We ran TASK on r²SCAN geometries on MgZnO2 (Pmc21) with 6.25% of the Mg sites occupied by W (1.3×10²¹ cm⁻³) (chemically ordered alloy, supercell of neutral dopants, lattice constants from undoped r2SCAN, m dopant site, SOC not included) (remark: not checked against measurements; another form is close in energy, and other methods may prefer it) and found that its mean energy of the lowest minority-spin W d level in the conduction band (above the valence band edge) is 5.43 eV, its bottom of the lowest minority-spin W d level in the conduction band (above the valence band edge) is 5.26 eV, its top of the lowest minority-spin W d level in the conduction band (above the valence band edge) is 5.57 eV, its filling of the lowest minority-spin W d level in the conduction band is 0.0 % and its share on W of the lowest minority-spin W d level in the conduction band is 59 %.